Simulation summary

amorphous HfO2 with 6.7 F per nm², N atom (bonded to 2 C and Si, and to Hf of the surface) of intact adsorbed SiMe3(NMe2), coverage 0.84 per nm² by r²SCAN ΔSCF on r²SCAN+rVV10 geometries (remark: not checked against measurements; one small patch, and a learned potential made the glass; the surface is metastable, as it has a lower form) -> N 1s BE shift referenced to N attached to 2 C and one Si in TMSDMA vapor 1.12 eV, initial-state term of the nitrogen 1s core-level shift (CLS), taking nitrogen bonded to 2 C and Si in an isolated (CH₃)₃SiN(CH₃)₂ molecule as zero 2.50 eV, N 1s final-state shift relative to N bonded to 2 C and Si in gas-phase DMATMS -1.38 eV
amorphous Si₃N₄, surface groups: 4.3 NH₂/nm² + 4.3 NH/nm², BCl3 adsorbed, 1.16 nm² supercell by ωB97M-V//r²SCAN+rVV10 (remark: not checked against measurements; includes a surface proton's move; one patch of a glass that a learned potential made; the slab has a lower form) -> molecular adsorption energy (negative if bound) -1.88 eV
amorphous Al₂O₃ with 7.2 OH/nm², reaction HfCp(OMe)3 → Hf(C5H5)(OMe)2* + OMe* (HfCp(OMe)3 = (cyclopentadienyl)trimethoxohafnium), 10 Pa gas pressure, 1.11 nm² cell by transition-state theory on ωB97M-V//r²SCAN+rVV10 (remark: r2SCAN+rVV10 missed its lab check on sticking probabilities; a lower path may exist; crowded by its periodic images; one patch of a glass that a learned potential made; the slab has a lower form; with estimated vibrations) -> log10[k(250 °C)/s⁻¹] for the adsorbed precursor state reacting 9.2
amorphous Ga-Zn-O with Ga:Zn = 1:1, O atom (neighbours Ga at 1.85 Å (which has 4 O), Zn at 1.98 Å (4 O), Zn at 2.05 Å (5 O); H at 2.24 Å; 2.24 Å from the defect) at interstitial H (charge 0; as H on metal; nearest metals Zn at 1.7 Å, Zn at 1.9 Å, Ga at 3.1 Å, Zn at 3.4 Å and Ga at 3.6 Å) by r²SCAN (remark: a learned potential made the glass; the structure isn't a minimum in HSE06; this form is never the stable one in HSE06) -> local s spin magnetization inside the PAW sphere 0.007 electrons, n_p↑ − n_p↓ within the atomic PAW sphere 0.179 electrons
ZrB2 in P6/mmm, AlB2-type structure, in shear on (11-22) along [11-2-3], other stresses relaxed by r²SCAN -> relative volume change at 1.4% shear strain -0.1 %, relative volume change at 3.5% shear strain -0.1 %, relative volume change at 7% shear strain -0.2 %, relative volume change at 10.5% shear strain -0.1 %, relative volume change at 14% shear strain 0.0 %, relative volume change at 17.5% shear strain 0.3 %
clean W(110) surface, reaction Ta(NMe2)5 → Ta(NMe2)4* + NMe2* (Ta(NMe2)5 = pentakis(dimethylamido)tantalum) at a full inhibitor layer of aniline (bound by aniline → C6H6N* + ½ H2; 2.0 per nm²), less one molecule per cell,, 1.48 nm² supercell by r²SCAN+rVV10 -> QTAIM charge of the reacting W atom at the transition state 0.36 e, QTAIM charge of the reacting Ta atom at the transition state 2.52 e, QTAIM charge of the reacting N atom at the transition state -1.18 e
1T-hafnium disulfide in P-3m1, point defect Ta_{Hf}, chemical potentials referenced to the elemental phases by rev-vdW-DF2 with HSE06 band edges (remark: not checked against measurements) -> formation energy with the Fermi level at midgap 1.75 eV, favoured charge state with the Fermi energy at the middle of the band gap 1 e
Si₃Ge (P-4m2) doped with gallium to 7.5×10²⁰ cm⁻³ (6.25% of the germanium sites), periodically doped ordered alloy, neutral impurities, r2SCAN cell parameters from before doping, excluding SOC by HSE06 on r²SCAN geometries (remark: this method missed its lab check) -> rigid-band c-axis hole optical mass of the dopant-free host at the same carrier concentration 0.347 m_e, optical (conductivity) effective mass of holes normal to the c axis (undoped host, RBA, same carrier density) 0.349 m_e
neutral loss of OH on electron ionization of gaseous PO(OH)₂ (products: PO(OH)⁺ + OH + 2 e⁻) by PBE0-D3(BJ)//ωB97X-D3(BJ) (remark: not checked against measurements) -> thermochemical reaction threshold ΔE(0 K) 13.29 eV
bare Ru(0001), band of the C-H stretch of CH3 bonded to Ru and Si (the highest in wavenumber of 3 such; 2 modes per cell) at the reacting site before the step Cl* + SiMe3* → SiMe3Cl (earlier: SiMe3Cl dissociates at its bond to Cl), 1.0 nm² cell by r²SCAN+rVV10 (remark: such values missed their lab check in r2SCAN+rVV10) -> ω_harm (intensity-weighted mean) 3022 1/cm, fundamental frequency in the Morse oscillator model 2892 1/cm, harmonic frequency of the deuterated isotopologue (D replacing H) 2193 1/cm
amorphous In-Ga-Zn oxide (In:Ga:Zn = 1:4:1), O vacancy (charge +1; the missing O was bonded to 1 In and 2 Ga; nearest metals Ga at 1.7 Å, In at 2.2 Å, Ga at 2.7 Å, In at 3.4 Å and Ga at 3.4 Å) by r²SCAN (remark: not checked against measurements; a learned potential made the glass; this form is never the stable one in HSE06) -> second-moment width √M_2 of the full In, Ga and H ESR hyperfine envelope 119.1 mT, residual In, Ga and H hyperfine-induced ESR width without the dominant nucleus (SD of the full spectrum about its centre) 70.1 mT, spin participation ratio (as a fraction of a cell of about 170 atoms) 0.036
gas-phase dissociative ionization e⁻ + Zr(NMe2)(OH) → Zr(NMe2) + OH⁺ + 2 e⁻ by B2GP-PLYP-D3(BJ)//ωB97X-D3(BJ) (remark: not checked against measurements; a ground state's spin is unsure) -> thermochemical reaction threshold ΔE(0 K) 18.38 eV
a bilayer of WSSe (S-W-Se from the bottom) on WSSe (Se-W-S from the bottom) midway between AbA BaB and AbA CbC stacking, sites lettered from the bottom, anions in capitals by rev-vdW-DF2 (remark: not checked against measurements; sensitive to the choice of valence shells) -> total energy relative to the AbA BaB configuration 19.71 meV per unit cell, interlayer spacing d (between the facing atomic planes) 3.150 Å
amorphous In-Ga-Zn oxide (In:Ga:Zn = 2:1:3), O atom (bonded to 2 In and 2 Zn; 3.81 Å from the defect) at interstitial H (charge -1; as H on metal; nearest metals Zn at 1.6 Å, Zn at 1.9 Å, Zn at 2.1 Å, Zn at 2.3 Å and Zn at 3.0 Å) by LAK on r²SCAN geometries (remark: such values missed their lab check; a learned potential made the glass; usually not the lowest form at this charge; the sign means little, as η is near 1) -> ¹⁷O QCC (C_Q) 1.44 MHz
aqueous equilibrium [Ru(H2O)6]³⁺ + C2H4O7P2⁴⁻ ⇌ [Ru(C2H5O7P2)(OH)(H2O)3]⁻ + 2 H2O, ligand, in any protonation state: 1-hydroxyethane-1,1-diphosphonate by r²SCAN-D4/SMD//B3LYP-D4 with 12 explicit outer waters (remark: the same calculation in ωB97M-V/SMD missed its lab check; the method's mean absolute error on like measurements is 1.9 log units) -> log10 of the stability constant at 25 °C 22.8
H-elimination step cyclo[C(CF₃)CHC(CF₃)OSiHO]* → cyclo[C(CF₃)CHC(CF₃)OSiO]* + H* on an Rh(111) slab by RPBE//rev-vdW-DF2 -> transition-state energy relative to the adsorbed reactant 0.06 eV
gaseous TiCl3(OCH2CF3)⁺, doublet, rearranged, cation of: trichloro(2,2,2-trifluoroethoxo)titanium by ωB97X-D3(BJ) -> zero-point vibrational energy 1.428 eV
N at the coincidence interface of Ru(0001) with N-terminated WC-type TaN(0001), most stable interstitial site, one solute atom per 1.01 nm², matched at 16:13 surface cells, rotated by 13.9°, TaN strained by 2.2% and 2.2% by r²SCAN (remark: not checked against measurements; an idealized interface, with no sites tried inside the TaN) -> solute binding energy relative to an interstitial site in bulk Ru, negative if bound -0.41 eV
V_Sn point defect in a suspended SnO monolayer by rev-vdW-DF2 (remark: the same atoms are lower as another defect; an unsure charge correction; such values missed their lab check) -> (2+/1+) CTL above the VBM -0.65 eV, (2+/1+) CTL below the CBM 3.70 eV, (+2/+1) transition level referenced to vacuum -6.23 eV
free-standing (110) slab of polar orthorhombic (Pca21) ZrO₂ with 8 cation layers, top and bottom surfaces each losing 1 O per 37 Å² cell and gaining 2 Cl per O lost, polar direction c by r²SCAN+rVV10 (remark: not checked against measurements) -> average cation–Cl bond length for surface Cl coordinated to 1 cation 2.38 Å, mean QTAIM charge of surface chlorine bonded to 1 cation -0.64 e, mean surface M–(μ_2-Cl) bond distance 2.71 Å, mean QTAIM charge of surface Cl with 2 nearest-neighbour cations -0.70 e, mean surface M–(μ_3-O) bond distance 2.10 Å, mean QTAIM charge of surface O with 3 nearest-neighbour cations -1.30 e
clean Mo(110) surface, reaction Mo(cht)(CO)3 → Mo(cht)(CO)2* + CO* (Mo(cht)(CO)3 = tricarbonyl(cycloheptatriene)molybdenum) at a full inhibitor layer of acetylacetone (enol) (bound by Hacac → C5H7O2* + ½ H2; 3.3 per nm²), less one molecule per cell,, 1.54 nm² supercell by optB88-vdW//r²SCAN+rVV10 (remark: not checked against measurements; a spectator ligand has slipped on or left its metal) -> ΔE_rxn (separated reactants → adsorbed products) -0.92 eV
amorphous SiO₂ with 4.1 OH/nm², MoO2Cl2 adsorbed on a full inhibitor layer of bis(dimethylamino)dimethylsilane (bound by SiMe2(NMe2)2 + H* → SiC4H12N* + C2H7N; 2.1 per nm²), 10 Pa gas pressure, 1.45 nm² cell by transition-state theory on r²SCAN+rVV10 (remark: not checked against measurements; one patch of a glass that a learned potential made; the slab has a lower form; with estimated vibrations) -> log10(equilibrium coverage) of the molecularly adsorbed species at 400 °C, as a fraction of sites and with reactions neglected -7.0
interstitial S at the asymmetric 52.2° grain boundary (3 -4 0)/(2 -11 10) (Σ75) in fcc Cu, site ranked 1 of 62 from the most stable by a learned potential, 1.04 solute atoms per nm² by r²SCAN (remark: not checked against measurements; the solute changed the boundary's structure) -> ΔE_seg (reference: solute at its most stable site in bulk Cu, negative = favourable) -1.09 eV
pristine Cu(111) against hydroxylated m-ZrO₂(-111) carrying 4.5 μ-OH per nm², initial uptake of HfCl4 with no inhibitor, under 10 Pa of precursor by transition-state theory on rev-vdW-DF2//r²SCAN+rVV10 (no better than guessing on published processes) (remark: this method missed its lab check on sticking probabilities; first steps on ideal surfaces, not a film's selectivity; the limits are for a further step that takes 1 s or no time; this approach missed its lab check on selectivity; uptake on ZrO2 may be too high) -> lower estimate of log10 of the relative uptake rate, Cu(111) vs. ZrO₂, at T = 150 °C -8.8, lower estimate of log10 of the relative uptake rate, Cu(111) vs. ZrO₂, at T = 250 °C -10.2, lower estimate of log10 of the relative uptake rate, Cu(111) vs. ZrO₂, at T = 350 °C -11.1, upper limit of log10 of the uptake rate on Cu(111) over that on ZrO₂ at 150 °C 0.0, upper limit of log10 of the uptake rate on Cu(111) over that on ZrO₂ at 250 °C 0.0, upper limit of log10 of the uptake rate on Cu(111) over that on ZrO₂ at 350 °C -0.1